At the DFT (r2SCAN) level, iron triantimonide skutterudite shows a total DOS at the Fermi energy calculated with SOC of 0.17 per eV per atom. According to DFT (r2SCAN), Zn3AuNi2 (space group P4/mmm) has a total DOS at the Fermi energy calculated with SOC of 0.36 per eV per atom. According to DFT (r2SCAN), Ag2TeS (space group C2) has a total DOS at the Fermi energy calculated with SOC of 0.34 per eV per atom. At the DFT (r2SCAN) level, Ga2HfMg (space group P4/mmm) shows a total DOS at the Fermi energy calculated with SOC of 0.29 per eV per atom. According to DFT (r2SCAN), Cu2Sn (space group P4/nmm) has a total DOS at the Fermi energy calculated with SOC of 0.32 per eV per atom. At the DFT (r2SCAN) level, Pt2PdMg4 (space group R-3m) shows a total DOS at the Fermi energy calculated with SOC of 0.32 per eV per atom. At the DFT (r2SCAN) level, Fe2ThGe2 (space group I4/mmm) shows a total DOS at the Fermi energy calculated with SOC of 0.36 per eV per atom. According to DFT (r2SCAN), Ir2MnMg (space group P4/mmm) has a total DOS at the Fermi energy calculated with SOC of 0.54 per eV per atom and an E_coh with spin-orbit coupling of 4.81 eV per atom.